Relaxed structures from a DFT study of Al on Si's site next to interstitial Cr in Si (Fd-3m)

They can include metastable forms, forms that only their symmetry keeps from distorting, and reference structures, such as a clean host or a free molecule. Many lattices were held, and may come from another functional. Learned potentials proposed many of the starting structures, and made any amorphous part.

A supercell with the defect (1 Al, 1 Cr and 215 Si atoms, net moment 5 μB), relaxed in r2SCAN:
217
Lattice="16.3327 0 0 0 0 16.3327 0 -16.3327 0" pbc="T T T"
Si 0.68 -15.653 0.684
Si 6.125 -15.654 0.681
Si 11.559 -15.657 0.692
Si 3.401 -12.931 0.684
Si 8.847 -12.932 0.685
Si 14.288 -12.931 0.687
Si 0.679 -10.208 0.686
Si 6.132 -10.207 0.688
Si 11.566 -10.208 0.683
Si 3.406 -7.478 0.69
Si 8.846 -7.486 0.681
Si 14.29 -7.485 0.681
Si 0.681 -4.767 0.684
Si 6.126 -4.764 0.678
Si 11.568 -4.764 0.681
Si 3.403 -2.044 0.68
Si 8.847 -2.044 0.68
Si 14.288 -2.05 0.688
Si 4.764 -14.293 2.043
Si 10.207 -14.29 2.042
Si 15.652 -14.293 2.044
Si 2.041 -11.57 2.045
Si 7.487 -11.571 2.046
Si 12.927 -11.566 2.044
Si 4.765 -8.848 2.043
Si 10.206 -8.847 2.043
Si 15.65 -8.844 2.042
Si 2.042 -6.124 2.041
Si 7.485 -6.125 2.041
Si 12.93 -6.124 2.041
Si 4.767 -3.404 2.039
Si 10.208 -3.403 2.041
Si 15.654 -3.405 2.045
Si 2.044 -0.682 2.042
Si 7.488 -0.682 2.039
Si 12.931 -0.683 2.045
Si 3.404 -15.655 3.404
Si 8.856 -15.656 3.395
Si 14.291 -15.655 3.405
Si 0.68 -12.933 3.405
Si 6.124 -12.932 3.405
Si 11.564 -12.93 3.401
Si 3.404 -10.209 3.404
Si 8.845 -10.209 3.405
Si 14.29 -10.207 3.403
Si 0.681 -7.483 3.399
Si 6.126 -7.489 3.403
Si 11.567 -7.485 3.402
Si 3.408 -4.773 3.394
Si 8.847 -4.765 3.402
Si 14.291 -4.764 3.403
Si 0.681 -2.043 3.403
Si 6.128 -2.045 3.399
Si 11.57 -2.044 3.404
Si 7.504 -14.292 4.747
Si 2.045 -3.42 4.745
Si 2.043 -14.293 4.765
Si 12.924 -14.291 4.757
Si 4.76 -11.572 4.769
Si 10.205 -11.569 4.763
Si 15.652 -11.567 4.761
Si 2.043 -8.839 4.756
Si 7.485 -8.849 4.766
Si 12.93 -8.845 4.761
Si 4.767 -6.128 4.763
Si 10.208 -6.125 4.763
Si 15.654 -6.121 4.761
Si 7.488 -3.403 4.762
Si 12.933 -3.402 4.763
Si 4.77 -0.684 4.759
Si 10.212 -0.681 4.763
Si 15.656 -0.678 4.768
Si 0.685 -15.65 6.132
Si 6.155 -15.654 6.097
Si 11.57 -15.652 6.125
Si 3.399 -12.935 6.132
Si 8.846 -12.93 6.126
Si 14.285 -12.934 6.113
Si 0.686 -10.201 6.111
Si 6.122 -10.21 6.128
Si 11.562 -10.204 6.118
Si 3.403 -7.486 6.124
Si 8.846 -7.487 6.124
Si 14.288 -7.478 6.117
Si 0.681 -4.763 6.124
Si 6.129 -4.768 6.122
Si 11.57 -4.763 6.122
Si 3.407 -2.071 6.096
Si 8.852 -2.044 6.123
Si 14.293 -2.041 6.125
Si 4.803 -14.3 7.448
Si 2.055 -0.719 7.446
Si 10.208 -14.291 7.486
Si 15.643 -14.279 7.482
Si 2.03 -11.559 7.483
Si 7.482 -11.571 7.49
Si 12.917 -11.574 7.47
Si 4.762 -8.848 7.487
Si 10.206 -8.846 7.484
Si 15.659 -8.833 7.468
Si 2.043 -6.123 7.484
Si 7.488 -6.127 7.485
Si 12.931 -6.121 7.483
Si 4.77 -3.408 7.481
Si 10.212 -3.403 7.484
Si 15.656 -3.398 7.487
Si 7.493 -0.684 7.482
Si 12.931 -0.679 7.486
Si 3.52 -15.768 8.732
Si 8.847 -15.653 8.847
Si 14.296 -15.653 8.845
Si 0.648 -12.899 8.828
Si 11.566 -12.929 8.848
Si 3.402 -10.213 8.847
Si 8.845 -10.207 8.846
Si 14.235 -10.15 8.803
Si 0.679 -7.483 8.847
Si 6.125 -7.486 8.846
Si 11.559 -7.475 8.842
Si 3.404 -4.762 8.845
Si 8.856 -4.773 8.844
Si 14.291 -4.761 8.845
Si 6.155 -2.071 8.845
Si 0.685 -2.035 8.848
Si 11.57 -2.042 8.847
Si 6.118 -12.933 8.851
Al 2.158 -14.402 10.093
Si 15.576 -11.49 10.146
Si 7.485 -14.292 10.207
Si 12.931 -14.295 10.202
Si 4.764 -11.56 10.219
Si 10.205 -11.568 10.208
Si 2.045 -8.847 10.203
Si 7.492 -8.84 10.207
Si 12.908 -8.825 10.213
Si 4.765 -6.123 10.206
Si 10.208 -6.124 10.209
Si 15.652 -6.121 10.206
Si 2.043 -3.4 10.206
Si 7.505 -3.42 10.206
Si 12.925 -3.408 10.208
Si 4.805 -0.719 10.197
Si 10.208 -0.681 10.207
Si 15.645 -0.682 10.218
Cr 0.705 -12.955 11.542
Si 0.649 -15.67 11.601
Si 11.567 -15.651 11.57
Si 6.118 -15.649 11.566
Si 3.421 -12.898 11.603
Si 8.844 -12.931 11.569
Si 14.274 -12.926 11.573
Si 0.675 -10.19 11.573
Si 6.135 -10.202 11.563
Si 11.562 -10.206 11.569
Si 3.401 -7.483 11.569
Si 8.848 -7.482 11.568
Si 14.288 -7.48 11.568
Si 0.681 -4.762 11.567
Si 6.124 -4.762 11.569
Si 11.565 -4.764 11.569
Si 14.286 -2.052 11.565
Si 3.4 -2.034 11.565
Si 8.847 -2.041 11.57
Si 4.765 -14.28 12.939
Si 10.205 -14.291 12.93
Si 7.485 -11.568 12.93
Si 12.924 -11.563 12.936
Si 4.779 -8.833 12.922
Si 10.205 -8.844 12.931
Si 15.643 -8.843 12.936
Si 2.041 -6.122 12.928
Si 7.487 -6.121 12.928
Si 12.927 -6.122 12.931
Si 4.76 -3.397 12.926
Si 10.205 -3.403 12.93
Si 15.652 -3.403 12.93
Si 2.031 -0.682 12.939
Si 7.483 -0.676 12.927
Si 12.918 -0.695 12.924
Si 15.575 -14.352 13.007
Si 2.102 -11.49 13.007
Si 3.404 -15.654 14.288
Si 8.846 -15.654 14.292
Si 14.234 -15.695 14.35
Si 0.676 -12.927 14.308
Si 6.135 -12.937 14.298
Si 11.562 -12.93 14.293
Si 3.445 -10.152 14.347
Si 8.845 -10.208 14.291
Si 14.284 -10.205 14.295
Si 0.679 -7.481 14.291
Si 6.132 -7.48 14.293
Si 11.566 -7.484 14.291
Si 3.404 -4.763 14.29
Si 8.845 -4.763 14.291
Si 14.291 -4.763 14.291
Si 0.686 -2.054 14.297
Si 6.123 -2.04 14.289
Si 11.563 -2.048 14.295
Si 7.485 -3.401 15.649
Si 2.046 -14.296 15.652
Si 7.492 -14.293 15.658
Si 12.907 -14.286 15.675
Si 4.779 -11.577 15.666
Si 10.204 -11.567 15.654
Si 15.644 -11.563 15.656
Si 2.034 -8.826 15.673
Si 7.488 -8.847 15.652
Si 12.925 -8.844 15.655
Si 4.765 -6.123 15.651
Si 10.206 -6.123 15.652
Si 15.65 -6.122 15.653
Si 2.042 -3.41 15.658
Si 12.93 -3.404 15.652
Si 4.763 -0.68 15.651
Si 10.207 -0.682 15.653
Si 15.659 -0.697 15.666

A supercell with the defect (1 Al, 1 Cr and 63 Si atoms, net moment 5 μB), relaxed in r2SCAN:
65
Lattice="10.8884 0 0 0 0 10.8885 0 -10.8885 0" pbc="T T T"
Si 0.673 -10.187 0.687
Si 6.128 -10.205 0.674
Si 3.397 -7.476 0.678
Si 8.846 -7.486 0.674
Si 0.655 -4.777 0.705
Si 6.113 -4.758 0.681
Cr 0.707 -2.064 0.653
Si 3.417 -2.014 0.715
Si 8.828 -2.039 0.687
Si 4.773 -8.833 2.026
Si 10.2 -8.84 2.049
Si 2.032 -6.118 2.045
Si 7.474 -6.131 2.03
Si 7.479 -0.673 2.047
Si 10.137 -3.464 2.111
Si 4.759 -3.391 2.051
Si 2.098 -0.603 2.112
Si 3.446 -10.164 3.445
Si 8.841 -10.206 3.406
Si 0.687 -7.488 3.402
Si 6.122 -7.486 3.404
Si 3.4 -4.765 3.403
Si 8.801 -4.808 3.45
Si 0.673 -2.04 3.421
Si 6.126 -2.049 3.408
Si 2.036 -8.842 4.761
Si 7.483 -8.846 4.766
Si 4.764 -6.123 4.76
Si 10.221 -6.132 4.775
Si 2.045 -3.405 4.765
Si 7.484 -3.399 4.767
Si 4.77 -0.692 4.776
Si 10.201 -0.672 4.768
Si 0.687 -10.205 6.119
Si 6.121 -10.212 6.129
Si 3.405 -7.507 6.108
Si 8.845 -7.486 6.126
Si 0.681 -4.759 6.137
Si 6.14 -4.766 6.11
Si 3.394 -2.045 6.136
Si 8.841 -2.048 6.124
Si 4.763 -8.852 7.488
Si 10.223 -8.833 7.475
Si 2.054 -6.156 7.452
Si 7.489 -6.124 7.486
Si 4.795 -3.408 7.455
Si 10.198 -3.391 7.488
Si 2.029 -0.673 7.488
Si 7.473 -0.691 7.48
Si 3.512 -4.873 8.739
Si 3.399 -10.214 8.85
Si 8.805 -10.164 8.804
Si 6.143 -7.508 8.847
Si 8.847 -4.765 8.849
Si 0.647 -2.015 8.831
Si 0.682 -7.476 8.852
Si 6.114 -2.045 8.856
Al 2.16 -3.504 10.09
Si 10.139 -0.605 10.149
Si 2.045 -8.844 10.203
Si 7.488 -8.844 10.215
Si 4.799 -6.156 10.198
Si 10.204 -6.119 10.217
Si 7.484 -3.405 10.205
Si 4.759 -0.674 10.22

A supercell with the defect (1 Al, 1 Cr and 63 Si atoms, net moment 5 μB), relaxed in HSE06:
65
Lattice="10.8884 0 0 0 0 10.8885 0 -10.8885 0" pbc="T T T"
Si 0.675 -10.182 0.685
Si 6.129 -10.204 0.674
Si 3.396 -7.476 0.679
Si 8.846 -7.487 0.675
Si 0.654 -4.784 0.707
Si 6.114 -4.759 0.681
Cr 0.709 -2.069 0.652
Si 3.427 -2.013 0.714
Si 8.823 -2.04 0.688
Si 4.773 -8.832 2.026
Si 10.2 -8.838 2.049
Si 2.032 -6.121 2.047
Si 7.475 -6.132 2.03
Si 7.478 -0.672 2.049
Si 10.133 -3.47 2.116
Si 4.764 -3.391 2.052
Si 2.104 -0.602 2.112
Si 3.447 -10.162 3.448
Si 8.841 -10.206 3.406
Si 0.686 -7.488 3.403
Si 6.121 -7.485 3.404
Si 3.399 -4.764 3.402
Si 0.673 -2.04 3.426
Si 6.127 -2.049 3.41
Si 8.797 -4.811 3.455
Si 2.036 -8.841 4.762
Si 7.483 -8.845 4.766
Si 4.763 -6.122 4.76
Si 10.221 -6.133 4.776
Si 2.045 -3.406 4.766
Si 7.482 -3.398 4.768
Si 4.77 -0.692 4.777
Si 10.2 -0.671 4.769
Si 0.686 -10.203 6.118
Si 6.121 -10.212 6.129
Si 3.404 -7.507 6.107
Si 8.844 -7.486 6.127
Si 0.681 -4.76 6.137
Si 6.138 -4.766 6.111
Si 3.393 -2.045 6.136
Si 8.84 -2.047 6.123
Si 4.763 -8.851 7.488
Si 10.222 -8.832 7.475
Si 2.054 -6.157 7.45
Si 7.489 -6.123 7.486
Si 4.794 -3.407 7.455
Si 10.197 -3.39 7.484
Si 2.029 -0.669 7.484
Si 7.473 -0.691 7.48
Si 3.514 -4.878 8.737
Si 3.399 -10.214 8.849
Si 8.802 -10.162 8.803
Si 6.142 -7.508 8.848
Si 8.848 -4.764 8.849
Si 0.648 -2.014 8.821
Si 0.682 -7.476 8.852
Si 6.113 -2.045 8.856
Al 2.165 -3.506 10.086
Si 10.138 -0.604 10.144
Si 2.047 -8.841 10.201
Si 7.488 -8.843 10.215
Si 4.8 -6.157 10.198
Si 10.203 -6.12 10.217
Si 7.483 -3.406 10.204
Si 4.763 -0.671 10.219

A supercell with the defect (1 Al, 1 Cr and 63 Si atoms, net moment 5 μB), relaxed in PBEsol:
65
Lattice="10.8884 0 0 0 0 10.8885 0 -10.8885 0" pbc="T T T"
Cr 0.713 -2.053 0.65
Si 0.668 -10.196 0.691
Si 6.128 -10.208 0.673
Si 3.391 -7.474 0.679
Si 8.849 -7.485 0.672
Si 0.656 -4.755 0.702
Si 6.108 -4.751 0.682
Si 3.394 -2.014 0.718
Si 8.84 -2.039 0.686
Si 4.775 -8.829 2.023
Si 10.198 -8.841 2.049
Si 2.028 -6.109 2.04
Si 7.473 -6.128 2.024
Si 7.483 -0.675 2.046
Si 10.141 -3.456 2.106
Si 4.748 -3.386 2.05
Si 2.09 -0.599 2.113
Si 3.453 -10.165 3.443
Si 8.841 -10.207 3.408
Si 0.689 -7.486 3.399
Si 6.124 -7.485 3.405
Si 3.399 -4.767 3.404
Si 8.804 -4.811 3.446
Si 0.674 -2.039 3.408
Si 6.125 -2.049 3.406
Si 2.034 -8.848 4.756
Si 7.483 -8.847 4.766
Si 4.764 -6.124 4.761
Si 10.225 -6.132 4.777
Si 2.043 -3.403 4.761
Si 7.488 -3.4 4.762
Si 4.77 -0.695 4.779
Si 10.204 -0.674 4.764
Si 0.688 -10.209 6.12
Si 6.12 -10.21 6.131
Si 3.404 -7.512 6.104
Si 8.843 -7.486 6.126
Si 0.68 -4.753 6.14
Si 6.142 -4.766 6.107
Si 3.388 -2.045 6.138
Si 8.844 -2.048 6.124
Si 2.051 -6.159 7.447
Si 4.76 -8.854 7.491
Si 10.227 -8.83 7.473
Si 7.486 -6.125 7.486
Si 4.799 -3.402 7.45
Si 10.199 -3.388 7.5
Si 2.023 -0.679 7.499
Si 7.472 -0.694 7.48
Si 3.524 -4.882 8.728
Si 8.809 -10.166 8.798
Si 6.145 -7.513 8.848
Si 8.845 -4.768 8.849
Si 3.398 -10.217 8.852
Si 0.683 -7.475 8.856
Si 0.644 -2.018 8.855
Si 6.112 -2.045 8.86
Al 2.167 -3.511 10.084
Si 2.043 -8.851 10.207
Si 7.494 -8.849 10.216
Si 4.803 -6.16 10.201
Si 10.209 -6.111 10.218
Si 7.489 -3.404 10.206
Si 4.751 -0.68 10.226
Si 10.139 -0.603 10.159

A supercell with the defect (1 Al, 1 Cr and 63 Si atoms, net moment 5 μB), relaxed in RPBE:
65
Lattice="10.8884 0 0 0 0 10.8885 0 -10.8885 0" pbc="T T T"
Si 0.671 -10.192 0.689
Si 6.128 -10.207 0.673
Si 3.394 -7.474 0.679
Si 8.848 -7.486 0.673
Si 0.656 -4.765 0.702
Si 6.111 -4.754 0.681
Cr 0.71 -2.059 0.652
Si 3.405 -2.015 0.718
Si 8.834 -2.038 0.686
Si 4.775 -8.83 2.023
Si 10.199 -8.841 2.049
Si 2.03 -6.112 2.042
Si 7.473 -6.131 2.027
Si 7.481 -0.673 2.046
Si 10.135 -3.464 2.113
Si 4.754 -3.39 2.051
Si 2.097 -0.598 2.116
Si 3.453 -10.161 3.446
Si 8.841 -10.206 3.407
Si 0.688 -7.486 3.399
Si 6.123 -7.485 3.405
Si 3.399 -4.766 3.404
Si 0.674 -2.04 3.415
Si 6.126 -2.048 3.406
Si 8.799 -4.814 3.452
Si 2.034 -8.844 4.759
Si 7.483 -8.847 4.766
Si 4.764 -6.123 4.761
Si 10.224 -6.133 4.777
Si 2.043 -3.405 4.763
Si 7.485 -3.398 4.765
Si 4.77 -0.694 4.779
Si 10.202 -0.673 4.766
Si 0.687 -10.206 6.118
Si 6.12 -10.211 6.129
Si 3.405 -7.51 6.106
Si 8.843 -7.486 6.126
Si 0.681 -4.756 6.139
Si 6.14 -4.765 6.109
Si 3.39 -2.045 6.137
Si 8.844 -2.048 6.124
Si 2.052 -6.159 7.45
Si 4.762 -8.853 7.49
Si 10.225 -8.831 7.473
Si 7.488 -6.124 7.485
Si 4.797 -3.403 7.453
Si 10.199 -3.39 7.494
Si 2.026 -0.675 7.494
Si 7.472 -0.694 7.48
Si 3.522 -4.881 8.73
Si 8.805 -10.162 8.797
Si 6.144 -7.51 8.847
Si 8.846 -4.766 8.849
Si 0.647 -2.016 8.842
Si 3.399 -10.215 8.851
Si 0.683 -7.476 8.854
Si 6.112 -2.045 8.859
Al 2.168 -3.511 10.082
Si 10.135 -0.601 10.15
Si 2.044 -8.848 10.205
Si 7.491 -8.846 10.216
Si 4.802 -6.159 10.201
Si 10.206 -6.115 10.217
Si 7.487 -3.404 10.205
Si 4.754 -0.678 10.224
